## pristine Ru(0001), surface Ru atom (bonded to 9 Ru, and to 2 C and Ru of the adsorbate; 0.1 Å above the adsorbate-free surface's top heavy atom) beside intact adsorbed (2,4-dimethylpentadienyl)(ethylcyclopentadienyl)ruthenium, coverage = 0.99/nm2
r2SCAN+rVV10 results
remark: partly dissociated, with a bond stretched by over 18%
minimum Ru–Ru bond length: 2.63 angstrom
Ru-Ru bond length (max): 2.85 angstrom
shortest Ru–C_ads bond distance: 2.17 angstrom
d_max(Ru–C_ads): 2.29 angstrom
distance from Ru to the bonded Ru atom of the adsorbate: 2.58 angstrom